Task: estimate the r²SCAN+rVV10 result for the etch step (*O)SiF3 + HF(g) → *OH + SiF4(g) (HF breaking the last Si-O back bond; once the site has reacted with 2 HF) on amorphous SiO2 with 4.1 OH per nm² (at a site where one Si atom starts bonded to F at 1.56, F at 1.57, F at 1.57, O at 1.60 Å, 1.45 nm² cell) (remark: one patch of a glass that a learned potential made; one site of one small amorphous model; the surface is metastable, as it has a lower form).
Answer: r(Si-F) at the TS, bond formed 1.84 Å, r(O-H) at the TS, bond formed 1.20 Å, fluorine-hydrogen distance in the transition-state geometry, for the bond that breaks 1.18 Å, silicon-oxygen distance in the transition-state geometry, for the bond that breaks 1.74 Å and lower bound on ν‡, the imaginary frequency at the saddle point 887 1/cm

Task: estimate the optB88-vdW//rev-vdW-DF2 result for C₂H₄ on Ni(111) (remark: the same calculation in rev-vdW-DF2 missed its lab check on binding energies).
Answer: ΔG_ads (harmonic approximation, 200 °C, 10 Pa) 0.17 eV, ΔG_ads (harmonic approximation, 300 °C, 10 Pa) 0.41 eV and ΔG_ads (harmonic approximation, 400 °C, 10 Pa) 0.65 eV

Task: estimate the optB88-vdW on rev-vdW-DF2 geometries result for an ordered monolayer of the carboxylic acid C19H38O2 (R-COOH → RCOO* + ½ H2, R = octadecyl) on pristine (111) facet of Au (areal density 5.49 nm⁻², 2-molecule supercell) (remark: not checked against measurements; noisy by about 0.05 eV; without the herringbone reconstruction).
Answer: Φ_bare 5.49 eV

Task: estimate the ωB97M-V//ωB97X-D3(BJ) result for the gas-phase dissociation MoCpCl(CO)⁺ → MoCpCl⁺ + CO (remark: not checked against measurements; a ground state's spin is unsure).
Answer: D(0 K) 1.00 eV

Task: estimate the HSE06//r²SCAN+rVV10 result for a rearranged form of amorphous HfO2 with F, after replacing 0.8 O per nm² by 2 F each (1.20 nm² cell) (remark: one patch of a glass that a learned potential made).
Answer: E_HOMO of the slab's top half (vs. vacuum level) -8.14 eV and conduction band minimum of the slab's upper half relative to vacuum -2.77 eV

Q: What does PBE0-D3(BJ) give for gaseous ZnCl(NEtMe)?
A: The total dipole moment is 2.41 D, the E_HOMO is -6.07 eV, the theoretical ΔE_HOMO-LUMO is 5.32 eV, the zero-point vibrational energy is 290.8 kJ mol⁻¹, the standard-state entropy at 298 K is 392 J/(mol K) and the harmonic wavenumber of the most intense infrared absorption is 2965 1/cm.

Task: estimate the r²SCAN result for an O atom (bonded to 2 In and 2 Zn; 3.99 Å from the defect) at interstitial H (charge +1; as a hydroxyl; nearest metals Ga at 2.4 Å, Zn at 2.5 Å, Ga at 3.2 Å, In at 3.3 Å and In at 3.6 Å) in non-crystalline In–Ga–Zn oxide with [In]:[Ga]:[Zn] = 1:1:2 (remark: not checked against measurements; a learned potential made the glass; without the cell's charged background, about 0.2 eV higher per unit of positive charge; with the core hole its sign may differ).
Answer: initial-state oxygen 1s core-electron binding energy minus its mean value in the film without defects -0.04 eV and change in the atom's initial-state O 1s binding energy on introducing the defect 0.12 eV

Q: What does LAK on r²SCAN geometries give for an H atom (neighbours Zn at 1.71 Å (which has 3 O), In at 1.84 Å (5 O); nearest O at 2.43 and 2.69 Å) at interstitial H (charge -1; as H on metal; nearest metals Zn at 1.7 Å, In at 1.8 Å, In at 2.7 Å, Zn at 3.3 Å and In at 3.4 Å) in amorphous In-Ga-Zn oxide (In:Ga:Zn = 1:3:6) (remark: such values missed their lab check, which had only other elements; a learned potential made the glass; usually not the lowest form at this charge)?
A: The ²H quadrupolar coupling constant (C_Q) is 0.075 MHz and the electric field gradient asymmetry parameter is 0.18.

Task: estimate the HSE result for Zn substituting for Si in beta-Si₃N₄ (charge -1, spin 1/2, about Cs symmetry, nucleus: Si with 4 N at 1.73 to 1.74 Å, 3.34 Å from the atom with the most spin, mean of 2 alike) (remark: the isotropic part lacks core polarization).
Answer: ²⁹Si principal hyperfine coupling constant (smallest in magnitude) 1.53 MHz, intermediate-magnitude principal value of the ²⁹Si hyperfine tensor 3.22 MHz and ²⁹Si principal hyperfine coupling constant of largest magnitude 3.36 MHz

Task: estimate the RPBE//rev-vdW-DF2 result for surface-bound CH₃C on the (111) facet of copper (in-plane cell area 0.9 nm²) (remark: at best metastable in rev-vdW-DF2).
Answer: E_form per adsorbate (mean, 10.0 nm⁻², reference states CH₄(g), H₂(g)) 4.18 eV and E_form per adsorbate (mean, 11.1 nm⁻², reference states CH₄(g), H₂(g)) 4.52 eV

Q: What does CCSD(T)//ωB97X-D3(BJ) give for the electron-impact fragmentation of InCl₂(AsH₃) gas into the anion InCl₂⁻ and the cation AsH₃⁺ (remark: not checked against measurements)?
A: The thermodynamic threshold (T = 0 K) is 6.67 eV.

Q: What does HSE give for interstitial fluorine in amorphous indium gallium zinc oxide (In:Ga:Zn = 3:2:1) (site of a twofold-coordinated fluoride anion at charge -1, F–In and F–Zn distances of 2.05 and 2.12 Å respectively, Fermi energy at the conduction band edge, with respect to ½F₂) (remark: a learned potential made the glass; not checked against measurements; one site in one model)?
A: The formation energy of the defect in the -1 charge state is -2.63 eV.

Task: estimate the ωB97M-V//ωB97X-D3(BJ) result for gaseous C2H5Cl (name: chloroethane).
Answer: IP_vert 11.00 eV and adiabatic IP 10.81 eV

Q: What does r²SCAN+rVV10 give for (cyclopentadienyl)tris(dimethylamido)hafnium adsorbed on a full inhibitor layer of acetylacetone (enol) (bound by Hacac → C5H7O2* + ½ H2; 2.5 per nm²), less one molecule per cell, on clean (0001) surface of ruthenium (A = 1.57 nm² per cell)?
A: The shortest adsorbate–surface H–Ru distance (H of the adsorbate, Ru of the surface) is 2.44 Å, the height of the precursor Hf atom above the topmost heavy atom of the undisturbed layer is 2.5 Å and the Q_Bader(adsorbate) is 0.04 e.

Task: estimate the r²SCAN+rVV10 result for rutile TiO2 ((101) film clamped to the lattice of SnO2, space group Pc) (remark: not checked against measurements).
Answer: average Ti–ligand bond length 1.949 Å, shortest bond distance involving titanium 1.865 Å, effective coordination number of Ti 5.3, maximum displacement of titanium atoms from their ideal sites 0.17 Å and maximum displacement of oxygen atoms from their ideal sites 0.04 Å

Task: estimate the optB88-vdW//r²SCAN+rVV10 result for the reaction O-H* + Ru(EtCp)2 → O-Ru(EtCp)* + EtCpH (Ru(EtCp)2 = bis(ethylcyclopentadienyl)ruthenium) at a full inhibitor layer of butylphosphonic acid (bound by BuPO3H2 + OH* → PC4H10O3* + H2O; 1.4 per nm²), less one molecule per cell, on amorphous WO₃ slab with a surface OH density of 4.1 per nm², modeling the native oxide on tungsten (A = 1.46 nm² per cell) (remark: not checked against measurements; one patch of a glass that a learned potential made).
Answer: final-state energy with products adsorbed, relative to reactants at infinite separation -0.79 eV

Task: estimate the PBE0-D3(BJ)//ωB97X-D3(BJ) result for the polar dissociation of an isolated ScCl₂(NCO) molecule to ScCl(NCO)⁺ and Cl⁻ by electron impact (remark: not checked against measurements).
Answer: thermodynamic threshold (T = 0 K) 8.52 eV

Q: What does HSE06 on r²SCAN geometries give for an H atom (neighbours Zn at 1.69 Å (which has 4 O), Zn at 1.70 Å (3 O); nearest O at 2.51 and 2.64 Å) at interstitial H (charge 0; as H on metal; nearest metals Zn at 1.7 Å, Zn at 1.7 Å, Zn at 2.6 Å, Zn at 2.8 Å and Zn at 3.1 Å) in non-crystalline In–Ga–Zn oxide with [In]:[Ga]:[Zn] = 2:1:3 (remark: a learned potential made the glass; this form is never the stable one in HSE06)?
A: The ¹H isotropic hyperfine coupling constant is 541 MHz, the ¹H hyperfine coupling tensor principal component (smallest in magnitude) is 540 MHz, the principal hyperfine parameter Aii of ¹H (second largest in magnitude) is 541 MHz and the ¹H hyperfine interaction along the principal axis of strongest coupling is 541 MHz.

Task: estimate the HSE result for an interstitial Fe atom in ZnInGaO₄ (R3m) (remark: the guest may have taken a host atom's site; this charge state isn't settled).
Answer: r_min(Fe–O), charge state q = +3 1.84 Å

Q: What does binary-encounter-Bethe (BEB) theory on Hartree-Fock orbitals with an ωB97M-V threshold give for gaseous MoOBr4 (name: tetrabromooxomolybdenum) (remark: not checked against measurements; Hartree-Fock's electronic state may differ from DFT's)?
A: The total electron ionization cross section at 100 eV is 18.7 Å², the total electron ionization cross section at 200 eV is 14.5 Å², the total electron ionization cross section at 500 eV is 8.38 Å² and the total electron ionization cross section at 1000 eV is 5.04 Å².

Q: What does r²SCAN molecular dynamics give for a primary Ge recoil in ordered Si₀.₅Ge₀.₅ (F4̄3m) (PKA bonded to 4 Si, 144-atom supercell, T = 0 K, recoil about 3° off [100] and 52° from the direction to a bonded neighbor, impact parameter 1.8 Å with the Si atom 4.2 Å ahead, single trajectory at a PKA energy of 17.2 eV)?
A: The distance between the recoiling atom and its original site 6.34 fs into the recoil is 0.42 Å, the distance between the recoiling atom and its original site 8.06 fs into the recoil is 0.54 Å, the distance between the recoiling atom and its original site 11.6 fs into the recoil is 0.76 Å, the distance between the recoiling atom and its original site 19.22 fs into the recoil is 1.20 Å, the distance between the recoiling atom and its original site 27.61 fs into the recoil is 1.65 Å and the distance between the recoiling atom and its original site 38.94 fs into the recoil is 2.21 Å.

Q: What does rev-vdW-DF2 give for Si in place of one Pt atom 4.0 Å below the Si-terminated PtSi(011) surface (axes b < a < c)?
A: The Si height above the topmost atoms of the clean surface is -3.98 Å, the displacement Δr of Si from its nominal lattice site is 0.27 Å, the distance of the silicon atom from the nearest neighboring silicon atom is 2.35 Å, the r(Si–nearest Pt) is 2.53 Å, the Bader net atomic charge Q(Si) is 0.36 e and the Δr_max (host atoms) is 0.34 Å.

Task: estimate the ωB97M(2)//PBE0-D3(BJ) result for the gas-phase reaction Cu(hfac)2(PMe3) → Cu(hfac)2 + PMe3 (hfac: hexafluoroacetylacetonato) (remark: this method missed its lab check).
Answer: bond dissociation enthalpy at 298 K 91.8 kJ mol⁻¹

Q: What does PBE0-D3(BJ)/SMD//B3LYP-D4 with 12 explicit outer waters give for the aqueous equilibrium [WO4]²⁻ + C2H4O2 + H2O ⇌ [WO2(C2H3O2)(OH)3]²⁻ (ligand, in any protonation state: acetate) (remark: not checked against measurements, and ωB97M-V/SMD's mean absolute error on binding constants is 1.8 log units)?
A: The logarithmic equilibrium constant log K at 25 °C is -6.1.